formula; space group; functional; result
CrTi2O6; No. 162; r2SCAN+U+rVV10; incompressibility 222 GPa
NaCuO2; C2/m; hybrid DFT (HSE06); theoretical direct band gap 2.86 eV
MnCo; No. 221; DFT (r2SCAN); "theoretical density 8.25 g cm⁻³; energy above the lowest-energy combination of other phases 71 meV per atom; E_coh per atom 4.10 eV/atom; DOS at E_F 0.74 per eV per atom"
NaSr2; No. 139; DFT (r2SCAN); average volume per atom 50 Å³ per atom